DFT (r2SCAN) gives a neutral Hg vacancy (VHg) (site 2 of 3) in Zn2Hg3SeTe4 (Imm2, #44) (30-atom cell, from the pure elements) a formation energy of 1.71 eV.